DFT results

DFT-PBEsol predicts that SrPt₂Si₂ (#139) has a mass per unit volume of 9.76 g/cm3 and a N(EF) of 0.51 per eV per atom. DFT-r2SCAN predicts that cubic Laves phase ZrZn₂ has a mass per unit volume of 7.41 g/cm3, an energy relative to competing phases of -52 meV/atom, a cohesive energy of the solid of 3.25 eV atom⁻¹ and a N(EF) of 0.44 per eV per atom. Measurements on it find a density of 7.16 g/cm³ (cubic). optB86b-vdW predicts that BiBr2F (Cmcm) has a mass per unit volume of 5.75 g/cm3 and an energy relative to competing phases of 68 meV/atom. DFT-r2SCAN predicts that Pd2PtTl2In (Cmmm) has a mass per unit volume of 12.10 g/cm3, an energy relative to competing phases of 44 meV/atom, a cohesive energy of the solid of 3.73 eV atom⁻¹ and a N(EF) of 0.37 per eV per atom. DFT-r2SCAN gives tetragonal CsN₃ a mass per unit volume of 3.33 g/cm3, an energy relative to competing phases of -20 meV/atom and a cohesive energy of the solid of 3.95 eV atom⁻¹. In the lab, CsN3 (I4/mcm) shows a density of 3.5 g/cm³ (approximate). DFT-PBE gives CsIn₂As₂ (#139) a mass per unit volume of 5.00 g/cm3, a cohesive energy of the solid of 2.58 eV atom⁻¹ and a N(EF) of 0.21 per eV per atom. DFT-r2SCAN gives SnCN2 (R-3m) a mass per unit volume of 4.06 g/cm3, an energy relative to competing phases of 259 meV/atom and a cohesive energy of the solid of 4.86 eV atom⁻¹. r2SCAN+rVV10 predicts that SrPd₂Bi₂ (#11) has a mass per unit volume of 9.50 g/cm3, an energy relative to competing phases of -15 meV/atom, a cohesive energy of the solid of 3.82 eV atom⁻¹ and a N(EF) of 0.41 per eV per atom.